crystal & space group & system & method & remark & RPBE adsorption energy difference E_ads(C) − E_ads(O) [eV] \\
\hline
Pt15Zn13Al4 & P4mm, no. 99 & slab: large & RPBE & +4.57 eV and +3.29 eV on other faces & 4.17 \\